Calculations on triclinic C9H5N (space group P-1) (at a pressure of 1.5 GPa) with rVV10 (remark: doubtful) yield an electron effective mass of 2.64 m_e.